First-principles data

compound  system  functional  remark  isotropic part of the ⁸⁹Y hyperfine tensor [MHz]  ⁸⁹Y dipolar hyperfine coupling constant T (A∥ = A_iso + 2T) [MHz]
C-type Y2O3  H_i center, charge 0, spin 1/2, about C3 symmetry, nucleus: Y with 6 O at 2.26 to 2.33 Å and 1 H at 2.44 Å, 2.44 Å from the atom with the most spin, mean of 4 alike  HSE  this charge is never the stable one; the isotropic part lacks core polarization  7.86  -0.32